DFT results

1. gaseous RhCl4, name: rhodium tetrachloride: ωB97X-D3(BJ) length of the shortest bond between central Rh and ligand Cl 2.159 Å, longest center-to-ligand Rh–Cl distance 2.198 Å, smallest Cl–Rh–Cl bond angle 100 degrees, largest angle subtended at Rh by two Cl atoms 144 degrees